* zincblende InP, indium–phosphorus divacancy (V_In–V_P), charge -2, atom: In with 4 P at 2.52 to 2.59 Å, 4.0 Å from the defect: PBEsol ΔSCF on r²SCAN geometries (remark: such values missed their lab check, which had only other elements; one k-point can split like atoms by about 0.3 eV) In 3d core-level binding energy shift from the defect-free crystal -0.67 eV
* aluminum at the Σ3 (112)[1-10] symmetric tilt grain boundary in fcc rhodium, 1 solute atom per 0.71 nm²: DFT-PBEsol (remark: only its sign in r2SCAN was checked against measurements) ΔW_sep per solute atom (Rice-Wang), solute at the most stable site of either fracture surface, negative for embrittlement -0.32 eV
* monoclinic ZrO2, Cl–H complex (Cl_O–H_i), ground-state configuration in each charge state: DFT (r2SCAN) (remark: not checked against measurements) lowest eigenvalue of the elastic dipole tensor in charge state 0 (positive for lattice expansion) 3.0 eV, intermediate principal elastic dipole component, charge 0 (sign convention: positive = expansive) 6.8 eV, largest principal value of the elastic dipole tensor in charge state 0 (positive for lattice expansion) 17.7 eV
* bare NiSi(010), in the setting Pnma, whose b is the shortest axis, C atom (bonded to 2 H, C and Ga, and to Ni of the surface) of intact adsorbed GaEt3, coverage 0.89 per nm²: RPBE ΔSCF on r²SCAN+rVV10 geometries (remark: its lab check passed, but had no case like this; the thin slab distorts; the surface is metastable, as it has a lower form; partly dissociated, with a bond stretched by over 18%; at best metastable, as a reacted form is lower) EB(C 1s) (EF = 0, calibrated to one experimental line) 283.52 eV
* SiH3OCH(CH3)2 adsorbed on C49 TiSi2(021) with Si termination (a < c < b setting): rev-vdW-DF2 (remark: this method missed its lab check on binding energies) harmonic ΔG_ads at 200 °C, 10 Pa 0.72 eV, harmonic ΔG_ads at 300 °C, 10 Pa 0.98 eV, harmonic ΔG_ads at 400 °C, 10 Pa 1.24 eV
* a-InGaZnO4, In atom (with a share of the trapped electrons; neighbours O at 2.21, 2.22, 2.22 and 2.25 Å; H at 1.97 Å; nearest metal In at 2.87 Å; 1.97 Å from the defect) at an O vacancy holding one H (charge -1; as H on metal; the missing O was bonded to 2 In and 1 Zn; nearest metals In at 2.0 Å, In at 2.1 Å, Zn at 2.4 Å, Ga at 2.8 Å and Ga at 2.9 Å): LAK on r²SCAN geometries (remark: such values missed their lab check, which had only other elements; a learned potential made the glass; metals trap two of the electrons, and in HSE06 such forms are almost never as stable as charge +1; the sign means little, as η is near 1) ¹¹⁵In NQCC (C_Q) -82 MHz, electric-field-gradient (EFG) asymmetry η 0.99
* free-standing (111) slab of polar orthorhombic (Pca21) HfO2 with 5 cation layers, polar c axis, 1×2 supercell, 3 OH⁻ adsorbed on the positive surface and as many H⁺ on the negative surface per 90 Å² cell: r²SCAN+rVV10 (remark: not checked against measurements) relative polar displacement (film center/bulk, along P_bulk) 123 %, abs. IP polar displacement, cations vs. anions, film center 0.263 Å, mid-film polar displacement δz (cations relative to anions, z toward the positive face) 0.239 Å
* WC-type MoP: r²SCAN+rVV10//rev-vdW-DF2 (remark: not checked against measurements) free energy of formation from the elements (solid Mo + black phosphorus) at 200 °C, harmonic approximation -0.700 eV atom⁻¹, free energy of formation from the elements (solid Mo + black phosphorus) at 300 °C, harmonic approximation -0.695 eV atom⁻¹, free energy of formation from the elements (solid Mo + black phosphorus) at 400 °C, harmonic approximation -0.689 eV atom⁻¹
* splitting of chemisorbed (CH3)3CN into adsorbed CH3C(CH2)(CH3)N and a hydrogen adatom on Si-terminated WSi2(112) with the tetragonal structure: r²SCAN+rVV10//rev-vdW-DF2 (remark: the same calculation in rev-vdW-DF2 missed its lab check) reaction barrier measured from the adsorbed reactant 1.56 eV
* the reaction SiICH2CHCH2* → CH2CHCH2* + SiI* on Si-terminated CoSi2(111): optB88-vdW//rev-vdW-DF2 (remark: the same calculation in rev-vdW-DF2 missed its lab check) reaction barrier measured from the adsorbed reactant 1.20 eV
* SiCl3CH3* → SiCl2CH3* + Cl* on Mo(110): harmonic transition-state theory on rev-vdW-DF2 (remark: this method missed its lab check on barriers; the saddle is mainly another motion than the bond's breaking) log10 kf(200 °C) in s⁻¹ 10.0, log10 kf(300 °C) in s⁻¹ 10.3, log10 kf(400 °C) in s⁻¹ 10.6, base-10 logarithm of the per-site reverse rate constant in s⁻¹ at 300 °C and unit coverages -11.7, log10 of the reaction probability per incident gas molecule at 300 °C -0.4
* clean Ru(0001), reaction HfCp2Cl2 → Hf(C5H5)2Cl* + Cl* (HfCp2Cl2 = dichlorobis(cyclopentadienyl)hafnium), A = 1.01 nm² per cell: RPBE//r²SCAN+rVV10 (remark: r2SCAN+rVV10 missed its lab check on barriers; a higher saddle may lie on the way; other bonds change too) ETS relative to the separated reactants 1.14 eV, largest local barrier along the path, from an on-path minimum 0.04 eV
* quartz-type GeO2, N-for-O substitution (N_O), charge 0, spin 1/2, about C1 symmetry, nucleus: O with 2 Ge at 1.74 Å, 2.85 Å from the atom with the most spin: DD-PBE0 on HSE06 geometries Fermi contact hyperfine coupling a_iso of ¹⁷O -2.96 MHz, ¹⁷O dipolar hyperfine coupling T (A∥ = a_iso + 2T) -0.94 MHz, ¹⁷O quadrupolar coupling constant CQ -7.61 MHz, Voronoi spin population of the atom 0.003 electrons
* α-cristobalite SiO2 cut along the (101) plane and hydroxylated to 4.9 Q³ Si–OH groups per nm², etch step (*O)2SiF2 + NH3(g) → (*O)SiF2(NH2) + *OH (NH3 breaking the Si-O back bond; once the site has reacted with 1 HF), simulation cell of 1.63 nm²: rev-vdW-DF2//r²SCAN+rVV10 (remark: r2SCAN+rVV10 missed its lab check on barriers) barrier height ΔE‡ above the adsorbed pre-reaction complex 1.37 eV, TS energy relative to isolated reactants 0.68 eV, reverse activation barrier 0.44 eV
* alpha-Al2O3, C–Y complex (C_Al–Y_Al), charge +1, C1 symmetry, local vibrational mode: the 3rd highest of 3, mostly of atoms other than the defect's C: RPBE at r²SCAN's lattice (remark: its lab check passed, but had no case like this) harm. freq. 1038 1/cm
* CuAl2 (space group I4/mcm, tetragonal), Sn dissolved, chemical potentials bounded by the elemental phases or spontaneous vacancy formation, competing compounds not considered: optB86b-vdW on r²SCAN geometries (remark: the same calculation in r2SCAN missed its lab check; this route is in doubt) equilibrium activation energy Q for diffusion via Al vacancies in the Cu-rich limit, measured from its lowest-energy site 1.63 eV, equilibrium activation energy for diffusion by the Al vacancy mechanism, relative to its most stable site (Al-rich limit) 1.86 eV